La2Ru6InSi3 (#25), under uniaxial strain of +3% in the [001] direction, other dimensions fixed / DFT (PBE) / density of states within about 0.4 eV of the Fermi level 0.827 states/eV per atom
Pt4Se5Te3 (P3m1), +3% uniaxial strain along [1-100], other dimensions held / DFT-LDA / density of states within about 0.4 eV of the Fermi level 0.335 states/eV per atom
W3Mo2Si10 (Fmmm), +4.5% uniaxial strain along [100], other dimensions held / DFT (PBEsol) / density of states within about 0.4 eV of the Fermi level 0.130 states/eV per atom / energy relative to the unstrained cell 36.19 meV/atom / uniaxial stress, positive in tension 18.36 GPa
TaWMo2Se8 (Pmm2), +3.38% shear strain between [100] and [001] / GFN1-xTB (tight binding) / density of states within about 0.4 eV of the Fermi level 0.304 states/eV per atom / energy relative to the unstrained cell 4.047 meV/atom / shear stress 2.009 GPa
LuRe6Sn6 (#191) / DFT (PBE) / density of states within about 0.4 eV of the Fermi level 0.793 states/eV per atom
Al2B4N5As (#8) / r2SCAN+rVV10 (remark: doubtful: the cells may differ in a second way, such as a distortion that only some of them made, so their differences needn't come from the stated change) / density of states within about 0.4 eV of the Fermi level 0.049 states/eV per atom
Mg10GeBi (#5), under 1.5 GPa / DFT (PBEsol) / density of states within about 0.4 eV of the Fermi level 0.423 states/eV per atom
Fe9PtPdNi (#38), (100) biaxial strain, ε∥ = -4.5%, ε⊥ = 0 / DFT (PBEsol) / density of states within about 0.4 eV of the Fermi level 1.467 states/eV per atom / spin polarisation near the Fermi level 16.97 % / largest spin moment on one atom 1.947 μB / mean in-plane stress, positive in tension -14.37 GPa